r2SCAN meta-GGA gives Ti6NiIn2 [P-62m] an incompressibility of 111 GPa.
r²SCAN+U+rVV10 shifted to the HSE06 gap gives Tl3Cr2Cl9 [P63/mmc] a real part of the refractive index at 589 nm with the electric field perpendicular to c of 2.10 and a n (E ∥ c, λ = 589 nm) of 2.13.